PBEsol run on MgY2 in R32, Mg_Y (q = 0) (next to 6 Mg and 6 Y), 24-atom simulation cell finished: mean outward shift of the defect site's first shell of neighbours = -0.018 Å, largest shift of a host atom = 0.053 Å
PBEsol run on HfGeO4 in Cmmm, neutral Hf vacancy, under -0.8% of biaxial strain in the (010) plane (on the ordered crystal's own axes), 24-atom cell finished: mean outward shift of the defect site's first shell of neighbours = 0.061 Å, largest shift of a host atom = 0.218 Å
PBE+D3(BJ) run on In2SbBi in P4mm, neutral In-on-Sb antisite, 32-atom cell finished: mean outward shift of the defect site's first shell of neighbours = -0.095 Å, largest shift of a host atom = 0.096 Å
PBEsol run on MnCr2O4 in F-43m, neutral O vacancy (site 1 of 2), 28-atom cell finished: mean outward shift of the defect site's first shell of neighbours = -0.074 Å, largest shift of a host atom = 0.188 Å
r2SCAN run on Ga5PAs4 in Cm, P_As (q = 0) (site 2 of 2), 30-atom simulation cell finished: mean outward shift of the defect site's first shell of neighbours = -0.063 Å, largest shift of a host atom = 0.066 Å
PBE run on CdZn3S4 in P3m1, V_S (q = 0) (site 2 of 4), 32-atom simulation cell finished: mean outward shift of the defect site's first shell of neighbours = -0.100 Å, largest shift of a host atom = 0.659 Å
PBE run on lithium fluoride in I4/mmm, V_Li (q = 0), biaxially strained by +0.5% in the (001) plane, cell of 32 atoms finished: mean outward shift of the defect site's first shell of neighbours = 0.100 Å, largest shift of a host atom = 0.102 Å
PBEsol run on orthorhombic magnesium metasilicate perovskite, V_Mg (q = 0), 40-atom simulation cell finished: mean outward shift of the defect site's first shell of neighbours = 0.071 Å, largest shift of a host atom = 0.128 Å